Calculations on a La–Li defect pair (La_Hf–Li_i) in monoclinic hafnium dioxide (space group P21/c, monoclinic) (charge +1, spin 1/2, about C1 symmetry, nucleus: O with 3 Hf at 2.03 to 2.13 Å, 2.74 Å from the atom with the most spin) with r2SCAN on HSE06 geometries yield a ∫(ρ↑ − ρ↓) dV over the atom's Voronoi cell of 0.028 electrons. With DD-PBE0 on HSE06 geometries, we obtain for vanadium (V, which isn't a vacancy) on Si's site next to interstitial H in 4H-SiC (space group P63mc) (4H polytype, charge 0, spin 1, on the quasi-cubic site of Si, about Cs symmetry, nucleus: Si with 4 C at 1.85 to 1.93 Å, 2.76 Å from the atom with the most spin) a ∫(ρ↑ − ρ↓) dV over the atom's Voronoi cell of 0.018 electrons.